Computed values

orthorhombic ordered Rb0.5Li0.5Br (#71), neutral Li monovacancy (V_Li), cell size N_atoms = 40 by LDA -> net spin magnetic moment per cell 1 Bohr magnetons, highest spin magnetic moment among all atomic sites 0.303 Bohr magnetons
orthorhombic perovskite SrHfO3 (#62), vanadium dopant on a Sr site, 1/8 substitution by r2SCAN+D3(BJ) -> net spin magnetic moment per cell 3 Bohr magnetons, highest spin magnetic moment among all atomic sites 2.360 Bohr magnetons
tetragonal Sc6InAlN8 (#111), neutral Sc monovacancy (V_Sc) (site 2 of 3), cell size N_atoms = 32 by PBEsol (remark: doubtful: two programs disagree under PBEsol) -> net spin magnetic moment per cell 0.111 Bohr magnetons
orthorhombic Si2CN4 (#41), Ir dopant on a Si site (Ir_Si), doped with 25% iridium by LAK -> net spin magnetic moment per cell 1 Bohr magnetons, highest spin magnetic moment among all atomic sites 0.565 Bohr magnetons
HCuOF (P21/c), Ag substituting for Cu, 1 in 8 by r2SCAN+D4 -> net spin magnetic moment per cell 0.000 Bohr magnetons, highest spin magnetic moment among all atomic sites 0.721 Bohr magnetons
tetragonal Ba2Lu2O5 (#123), N dopant on an O site (N_O) (6-fold site), 1/20 substitution by r2SCAN -> net spin magnetic moment per cell 1 Bohr magnetons, highest spin magnetic moment among all atomic sites 0.497 Bohr magnetons
LaO2 (Immm), Zr substituting for La, 1 in 10 by AM05 -> net spin magnetic moment per cell 1 Bohr magnetons, highest spin magnetic moment among all atomic sites 0.275 Bohr magnetons
cubic CaPd3S4 (#223), neutral Ca monovacancy (V_Ca), cell size N_atoms = 32 by LAK (remark: doubtful: the moment doesn't fit the electron count, so bands are partly filled on this k-mesh) -> net spin magnetic moment per cell 1.343 Bohr magnetons, highest spin magnetic moment among all atomic sites 0.066 Bohr magnetons
monoclinic Cd2Zn4S3Se3 (#6), Sb dopant on a Se site (Sb_Se) (site 2 of 3), 1/6 substitution by r2SCAN (remark: doubtful) -> net spin magnetic moment per cell 0.333 Bohr magnetons, highest spin magnetic moment among all atomic sites 0.089 Bohr magnetons
Ba2NiTe4O10Cl2 (P-1), neutral Cl vacancy, 38-atom cell by r2SCAN -> net spin magnetic moment per cell 3 Bohr magnetons, highest spin magnetic moment among all atomic sites 1.645 Bohr magnetons
cubic CoPt3 (#221), Ta dopant on a Pt site (Ta_Pt), 1/24 substitution by r2SCAN (remark: doubtful) -> net spin magnetic moment per cell 22.27 Bohr magnetons
orthorhombic BaCaMnTe3 (#63), neutral Mn on the Te site (Mn_Te) (6-fold site), cell size N_atoms = 36 by PBEsol (remark: not the ground state) -> net spin magnetic moment per cell 33 Bohr magnetons, highest spin magnetic moment among all atomic sites 4.194 Bohr magnetons
monoclinic KGaSe2 (#15), As dopant on a Se site (As_Se), 1/16 substitution by r2SCAN -> net spin magnetic moment per cell 1 Bohr magnetons, highest spin magnetic moment among all atomic sites 0.419 Bohr magnetons
rhombohedral CoPtF6 (#148), Ga dopant on a Co site (Ga_Co), 1/4 substitution by PBEsol -> net spin magnetic moment per cell 8.071 Bohr magnetons, highest spin magnetic moment among all atomic sites 2.581 Bohr magnetons
monoclinic BS2 (#14), Si dopant on a B site (Si_B) (site 1 of 2), 1/16 substitution by r2SCAN+D3(BJ) -> net spin magnetic moment per cell 1 Bohr magnetons, highest spin magnetic moment among all atomic sites 0.135 Bohr magnetons
TiVO4 (Pca21), Cr substituting for V, 12.5% Cr by HSE06 -> net spin magnetic moment per cell 9 Bohr magnetons, highest spin magnetic moment among all atomic sites 2.549 Bohr magnetons